Ca2InF7 (Aem2, #39) (metal: Ca) was studied in DFT-r2SCAN, where its reductive stability limit versus calcium metal equals 2.64 V, its Ca capacity of the first reduction step equals 82 mAh/g, its oxidative decomposition voltage relative to calcium metal equals 6.37 V and its Ca capacity of the first oxidation step equals 327 mAh/g.
Within DFT-r2SCAN, YMnCo4 (P63/mmc) is found to have a volume per atom of 14.3 A^3/atom.